With rev-vdW-DF2, we obtain for the band of the rock of CH3 bonded to Si (mixed with the antisymmetric Si-C stretch of CH3 bonded to Si; the 2nd highest in wavenumber of 3 such; 2 modes per cell) at the reacting site after the step Si-H* + SiMe3Cl → Si-SiMe3* + HCl on Si(100)-(2×1)-H phase with all dimers doubly occupied as H–Si–Si–H (cell covering 1.2 square nanometres) (remark: not checked against measurements; the product may have lower forms) an infrared intensity (per cell, field normal to the surface) of 0.7 km/mol. With GGA-PBEsol, we obtain for the band of the scissor of SiH2 bonded to I and O (one mode per cell) at the reacting site after the step O-H* + SiH2I2 → O-SiH2I* + HI on amorphous SiO2 with 4.1 OH per nm² (1.5 nm² cell) (remark: not checked against measurements; one small patch, and a learned potential made the glass; the product may have lower forms) an infrared intensity (per cell, field normal to the surface) of 22 km/mol. With r2SCAN+rVV10, we obtain for the band of the O-H stretch of hydrogen-bonded OH2 bonded to Al (the 3rd highest in wavenumber of 6 such; one mode per cell) on AlN(0001), with OH on three in four of the top Al atoms and H2O on the rest (1.0 nm² cell) (remark: not checked against measurements; the slab has an unscreened polarization field; noisy force constants) an infrared intensity (per cell, field normal to the surface) of 4.4 km/mol. Calculations on the band of the N-H stretch of hydrogen-bonded NH bonded to two Si (one mode per cell) on amorphous Si3N4 with 4.3 F and 4.3 NH per nm² (cell covering 1.2 square nanometres) with GGA-PBEsol (remark: not checked against measurements; one small patch, and a learned potential made the glass; rough, from few k-points) yield an infrared intensity (per cell, summed over both in-plane directions) of 62 km/mol. With HSE06-D3(BJ), we obtain for the band of the antisymmetric deformation of CH3 bonded to Si (6 modes per cell) at the reacting site after the step O-H* + SiMe3Cl → O-SiMe3* + HCl on hydroxylated α-Al2O3(0001) surface with 15.3 bridging OH groups per nm² (cell covering 1.4 square nanometres) (remark: not checked against measurements; the product may have lower forms) an infrared intensity (per cell, field normal to the surface) of 9.1 km/mol.